DFT results

Calculations on the reaction MoO2Br2* + H* → MoO2Br* + HBr* on Si-terminated tetragonal MoSi2(112) with harmonic transition-state theory on optB88-vdW//rev-vdW-DF2 (remark: the same calculation in rev-vdW-DF2 missed its lab check on barriers) yield a lg(kf/s⁻¹) at 200 °C, site-normalised, unit coverages of 0.6, a lg(kf/s⁻¹) at 300 °C, site-normalised, unit coverages of 2.9 and a lg(kf/s⁻¹) at 400 °C, site-normalised, unit coverages of 4.5.

Calculations on scission of surface-bound CCCCC into surface-bound CCCC and a carbon adatom on Mo(321) with harmonic transition-state theory on r²SCAN+rVV10//rev-vdW-DF2 (remark: the same calculation in rev-vdW-DF2 missed its lab check on barriers) yield a log10(kf/s⁻¹) at 200 °C of 5.6, a log10(kf/s⁻¹) at 300 °C of 6.9, a log10(kf/s⁻¹) at 400 °C of 7.9 and a base-10 logarithm of the per-site reverse rate constant in s⁻¹ at 300 °C and unit coverages of 5.9.

With harmonic transition-state theory on r²SCAN+rVV10//rev-vdW-DF2, we obtain for Ta(CH3)2(NH2)Cl2* dissociation into Ta(CH3)(NH2)Cl2* + CH3* on the nitrogen-terminated (10-11) surface of ε-TaN (remark: the same calculation in rev-vdW-DF2 missed its lab check on barriers) a log10(kf/s⁻¹) at 200 °C of 9.4, a log10(kf/s⁻¹) at 300 °C of 10.1, a log10(kf/s⁻¹) at 400 °C of 10.6 and a base-10 logarithm of the per-site reverse rate constant in s⁻¹ at 300 °C and unit coverages of -0.5.

Calculations on the reaction Ni(acac)2* → Ni(acac)* + acac* on Al/Ni-terminated NiAl(110) precovered with 12.2 Al per nm² (1.64 nm² cell, acac: acetylacetonate) with harmonic transition-state theory on rev-vdW-DF2 (remark: this method missed its lab check on clean surfaces' barriers; an adsorbed state may be short-lived; the barrier may be far too high, as the path may not begin at the reactant's lowest pose; the saddle has no imaginary mode on a rigid slab; the saddle is mainly another motion than the bond's breaking; may be too fast, as any rise to the separated fragments isn't counted) yield a log10(kf/s⁻¹) at 200 °C of 9.0, a log10(kf/s⁻¹) at 300 °C of 10.0 and a log10(kf/s⁻¹) at 400 °C of 10.6.